Computed values

Task: estimate the RPBE//rev-vdW-DF2 result for Ir(cyclo[C(CH2)CHCHCHCH])(chd)* → Ir(chd)* + cyclo[C(CH2)CHCHCHCH]* on Ir(111) (chd: 1,3-cyclohexadiene).
Answer: activation barrier from the adsorbed reactant 0.28 eV

Task: estimate the RPBE//rev-vdW-DF2 result for CH2NH* dissociation to CHNH* + H* on Ni-terminated δ-Ni2Si(100) (cell axes ordered b < a < c).
Answer: activation barrier from the adsorbed reactant 0.45 eV and energy of the transition state relative to the gas-phase reactant -0.36 eV

Q: What does RPBE//rev-vdW-DF2 give for the elementary step MoO(OH)* + * → MoO* + OH* on Mo(110)?
A: The activation barrier from the adsorbed reactant is 0.53 eV.

Q: What does r2SCAN+rVV10//rev-vdW-DF2 give for the reaction Rh(EtCp)(chd)* → Rh(cyclo[C(CHCH3)CHCHCHCH])(chd)* + H* on Rh(211) (chd: 1,3-cyclohexadiene) (remark: the same calculation in rev-vdW-DF2 missed its lab check; the slab's lower magnetic state isn't used)?
A: The activation barrier from the adsorbed reactant is 0.72 eV and the energy of the transition state relative to the gas-phase reactant is -3.52 eV.

Task: estimate the r2SCAN+rVV10//rev-vdW-DF2 result for bond cleavage in adsorbed C2H4 yielding CH2CH* + H* on the Mo/Si termination of tetragonal MoSi2(110) (remark: the same calculation in rev-vdW-DF2 missed its lab check).
Answer: activation barrier from the adsorbed reactant 0.66 eV and energy of the transition state relative to the gas-phase reactant -0.78 eV

Q: What does optB88-vdW//rev-vdW-DF2 give for the F-transfer step from adsorbed Zn(C2H5)F to the Ru(0001) surface, Zn(C2H5)F* → Zn(C2H5)* + F* (remark: the same calculation in rev-vdW-DF2 missed its lab check)?
A: The activation barrier from the adsorbed reactant is 0.10 eV and the energy of the transition state relative to the gas-phase reactant is -1.42 eV.

Q: What does optB88-vdW//rev-vdW-DF2 give for the reaction Ti(cyclo[CCHCHCHCHCH])(C6H6)* → Ti(C6H6)* + cyclo[CCHCHCHCHCH]* on Si-terminated C54-TiSi2(111) (remark: the same calculation in rev-vdW-DF2 missed its lab check; the saddle has no imaginary mode on a rigid slab)?
A: The activation barrier from the adsorbed reactant is 0.28 eV.

Task: estimate the rev-vdW-DF2 result for the reaction Ru(PF3)2* → Ru(PF3)* + PF3* on Ru/Si-terminated CsCl-type RuSi(110) (remark: this method missed its lab check; an earlier saddle may be higher).
Answer: activation barrier from the adsorbed reactant 1.27 eV

Task: estimate the r2SCAN+rVV10//rev-vdW-DF2 result for the reaction AlH(N(CH3)2)2* → AlH(N(CH3)2)* + N(CH3)2* on Al/Ni-terminated NiAl(110) (remark: the same calculation in rev-vdW-DF2 missed its lab check).
Answer: activation barrier from the adsorbed reactant 1.20 eV and energy of the transition state relative to the gas-phase reactant -1.86 eV

Q: What does r2SCAN+rVV10//rev-vdW-DF2 give for F atom transfer from adsorbed WO2F2 to the Si-terminated (112) surface of tetragonal WSi2, leaving WO2F* (remark: the same calculation in rev-vdW-DF2 missed its lab check; the barrier may be too low, as DFT didn't follow the whole path)?
A: The activation barrier from the adsorbed reactant is 0.43 eV and the energy of the transition state relative to the gas-phase reactant is -3.04 eV.

Task: estimate the r2SCAN+rVV10//rev-vdW-DF2 result for the elementary step CF* -> C* + F* on the Cu(111) surface (remark: the same calculation in rev-vdW-DF2 missed its lab check).
Answer: activation barrier from the adsorbed reactant 1.66 eV

Task: estimate the r2SCAN+rVV10//rev-vdW-DF2 result for the fragmentation of surface-bound Al(CH3CH(CH2)CH3)I into AlI and CH3CH(CH2)CH3 adsorbates on the aluminum-terminated (110) facet of Al3Ta (remark: the same calculation in rev-vdW-DF2 missed its lab check; the top lies below the separated reactants or products).
Answer: activation barrier from the adsorbed reactant 0.72 eV

Q: What does rev-vdW-DF2 give for the surface reaction B2_ads → 2 B_ads at the Al/Co-terminated (110) surface of CoAl (remark: this method missed its lab check; the surface itself rearranges; the saddle has no imaginary mode on a rigid slab)?
A: The activation barrier from the adsorbed reactant is 0.19 eV.

Q: What does rev-vdW-DF2 give for the surface dissociation step SiH2I* + * → SiH2* + I* on Co/Si-terminated CoSi(100) (remark: this method missed its lab check; the saddle has no imaginary mode on a rigid slab; the top lies below the separated reactants or products)?
A: The activation barrier from the adsorbed reactant is 0.15 eV.

Q: What does r2SCAN+rVV10//rev-vdW-DF2 give for the reaction CH3OH* → CH2OH* + H* on Si-terminated IrSi(011) (axes b < a < c) (remark: the same calculation in rev-vdW-DF2 missed its lab check)?
A: The activation barrier from the adsorbed reactant is 1.56 eV and the energy of the transition state relative to the gas-phase reactant is 0.36 eV.

Q: What does r2SCAN+rVV10//rev-vdW-DF2 give for Ta(HCl)(NH)Cl2(ads) → Ta(NH)Cl2(ads) + HCl(ads) on ε-TaN(10-11) (N termination) (remark: the same calculation in rev-vdW-DF2 missed its lab check; a reactant or product has no intact minimum)?
A: The activation barrier from the adsorbed reactant is 0.70 eV.